compound; system; theory; remark; result
(2×1)-reconstructed Si₀.₅Ge₀.₅(100) surface with every dimer atom capped by a single Cl; one impact of a neutral 25 eV Xe atom, incident along the normal, on a line that passes 0.53 Å from Cl 2.0 Å above the top and 1.22 Å from Ge at the top, slab at 0 K, depths below the host's highest atom, negative above it; r²SCAN molecular dynamics; one trajectory, not a mean; "net potential-energy increase ΔE_p after 1.3 fs -0.02 eV; net potential-energy increase ΔE_p after 11.6 fs 0.02 eV; net potential-energy increase ΔE_p after 22.3 fs 0.55 eV; net potential-energy increase ΔE_p after 33.4 fs 3.41 eV; net potential-energy increase ΔE_p after 46.2 fs 9.03 eV; net potential-energy increase ΔE_p after 67.8 fs 6.69 eV"
OH-terminated a-Al₂O₃, reconstructed, then dosed with HCl at 0.9 nm⁻²; recoil ejection of AlCl from the surface, kick along the outward normal to the group fragment of 1 Al and 1 Cl as a whole, which has 4 Al-O bonds to the surface and whose Al lies 2.50 Å below the highest atom, 1.11 nm² cell at 0 K, one trajectory after a recoil of 20.39 eV; r²SCAN molecular dynamics; a learned potential made the glass; "net potential-energy increase ΔE_p after 6.83 fs 1.39 eV; net potential-energy increase ΔE_p after 13.87 fs 4.29 eV; net potential-energy increase ΔE_p after 21.32 fs 7.15 eV; net potential-energy increase ΔE_p after 30.93 fs 10.07 eV; net potential-energy increase ΔE_p after 41.42 fs 11.83 eV; net potential-energy increase ΔE_p after 53.42 fs 13.16 eV"
(100) surface of silicon, initially bare with p(2×2) buckled dimers, after addition of 13.5 fluorine atoms per square nanometer; one impact of a neutral 25 eV Kr atom, incident along the normal, on a line that passes 0.72 Å from F 1.0 Å above the top and 1.81 Å from Si 0.2 Å below the top, slab at 0 K, depths below the host's highest atom, negative above it; r²SCAN molecular dynamics; "the total energy wasn't well conserved; one trajectory, not a mean"; "net potential-energy increase ΔE_p after 1.3 fs -0.01 eV; net potential-energy increase ΔE_p after 9.8 fs 0.11 eV; net potential-energy increase ΔE_p after 18.5 fs 1.34 eV; net potential-energy increase ΔE_p after 27.7 fs 5.77 eV; net potential-energy increase ΔE_p after 29.8 fs 6.53 eV; net potential-energy increase ΔE_p after 40.2 fs 5.49 eV"
dimerized Ge(100) (2×1) with a single Cl chemisorbed on every dimer atom; one impact of a neutral 25 eV Ar atom, incident along the normal, aimed at a point 0.1 Å from the highest atom, which is Cl, on a line that passes 0.10 Å from Cl 2.0 Å above the top and 0.69 Å from Ge at the top, slab at 0 K, depths below the host's highest atom, negative above it; r²SCAN molecular dynamics; one trajectory, not a mean; "net potential-energy increase ΔE_p after 70.6 fs 7.29 eV; net potential-energy increase ΔE_p after 99.7 fs 12.46 eV; net potential-energy increase ΔE_p after 129.7 fs 13.14 eV; net potential-energy increase ΔE_p after 171.7 fs 18.11 eV; net potential-energy increase ΔE_p after 465.7 fs 12.85 eV"
rearranged form of bare monoclinic HfO2(001), then modified (added HCl: 0.9 per nm²); recoil ejection of Cl from the surface, kick along the outward normal to the Cl atom, which has 2 Cl-Hf bonds to the surface and lies 0.86 Å below the highest atom, 1.06 nm² cell at 0 K, one trajectory after a recoil of 6.909 eV; r²SCAN molecular dynamics; the fragment may still share charge with the slab where its flight was stopped; "net potential-energy increase ΔE_p after 8.71 fs 0.44 eV; net potential-energy increase ΔE_p after 17.71 fs 1.31 eV; net potential-energy increase ΔE_p after 26.71 fs 2.15 eV; net potential-energy increase ΔE_p after 37.21 fs 2.94 eV; net potential-energy increase ΔE_p after 49.21 fs 3.53 eV; net potential-energy increase ΔE_p after 62.71 fs 4.06 eV"
uncovered Ru(0001) substrate; one impact of a neutral 75 eV Ar atom, incident along the normal, on a line that passes 0.77 Å from Ru at the top and 1.30 Å from Ru 2.0 Å below the top, slab at 0 K, depths below the host's highest atom, negative above it; r²SCAN molecular dynamics; one trajectory, not a mean; "net potential-energy increase ΔE_p after 133.5 fs 37.46 eV; net potential-energy increase ΔE_p after 555.3 fs 20.03 eV"
β-Si₃N₄(0001) with Si–H and NH densities of 6.0 and 6.0 nm⁻²; one impact of a neutral 25 eV Ar atom, incident along the normal, aimed at a point 0.1 Å from the highest Si atom, on a line that passes 0.90 Å from H 1.0 Å above the top and 0.10 Å from Si 0.1 Å below the top, slab at 0 K, depths below the host's highest atom, negative above it; r²SCAN molecular dynamics; one trajectory, not a mean; "net potential-energy increase ΔE_p after 55.2 fs 15.36 eV; net potential-energy increase ΔE_p after 72.6 fs 14.15 eV; net potential-energy increase ΔE_p after 89.8 fs 11.18 eV; net potential-energy increase ΔE_p after 130.2 fs 7.30 eV; net potential-energy increase ΔE_p after 210.8 fs 4.39 eV"
pristine Mo(100) after an uptake of 5.1 F atoms nm⁻²; recoil ejection of MoF from the surface, kick along the outward normal to the group MoF as a whole with ligands that it shared with its neighbours, which has 9 Mo-Mo and 1 F-Mo bonds to the surface and whose Mo lies 1.48 Å below the highest atom, 0.79 nm² cell at 0 K, one trajectory after a recoil of 7.331 eV; r²SCAN molecular dynamics; -; "net potential-energy increase ΔE_p after 15.75 fs 1.22 eV; net potential-energy increase ΔE_p after 32.95 fs 2.67 eV; net potential-energy increase ΔE_p after 52.31 fs 3.89 eV; net potential-energy increase ΔE_p after 75.2 fs 4.96 eV; net potential-energy increase ΔE_p after 104.62 fs 5.68 eV; net potential-energy increase ΔE_p after 140.58 fs 6.08 eV"
amorphous SiO2 with 1.4 free OH per nm²; one impact of a neutral 35 eV Ar atom, incident along the normal, on a line that passes 0.34 Å from O 0.6 Å below the top and 1.46 Å from Si 1.2 Å below the top, slab at 0 K, depths below the host's highest atom, negative above it; r²SCAN molecular dynamics; "the total energy wasn't well conserved; one trajectory, not a mean; a learned potential made the glass"; "net potential-energy increase ΔE_p after 1 fs -0.02 eV; net potential-energy increase ΔE_p after 6 fs 0.16 eV; net potential-energy increase ΔE_p after 11 fs 2.01 eV; net potential-energy increase ΔE_p after 16.5 fs 10.17 eV; net potential-energy increase ΔE_p after 17.8 fs 11.61 eV; net potential-energy increase ΔE_p after 25.4 fs 9.83 eV"
clean TiN(100) after replacing N with 2 O at 5.6 nm⁻²; recoil ejection of TiO from the surface, kick along the outward normal to the group TiO as a whole with ligands that it shared with its neighbours, which has 1 Ti-N, 3 Ti-O and 1 O-Ti bonds to the surface and whose Ti is outermost, 0.71 nm² cell at 0 K, one trajectory after a recoil of 13.4 eV; r²SCAN molecular dynamics; -; "net potential-energy increase ΔE_p after 92.98 fs 9.04 eV; net potential-energy increase ΔE_p after 124.52 fs 9.95 eV"
(111) face of copper, initially clean, with 9.1 Cl per nm² added; one impact of a neutral 25 eV Ar atom, incident along the normal, aimed at a point 0.1 Å from the highest Cu atom, on a line that passes 1.83 Å from Cl 1.6 Å above the top and 1.97 Å from Cl 1.6 Å above the top, slab at 0 K, depths below the host's highest atom, negative above it; r²SCAN molecular dynamics; one trajectory, not a mean; "net potential-energy increase ΔE_p after 1.2 fs -0.02 eV; net potential-energy increase ΔE_p after 7.1 fs 0.13 eV; net potential-energy increase ΔE_p after 13.1 fs 1.18 eV; net potential-energy increase ΔE_p after 19.3 fs 4.92 eV; net potential-energy increase ΔE_p after 26.5 fs 10.25 eV; net potential-energy increase ΔE_p after 38.6 fs 11.89 eV"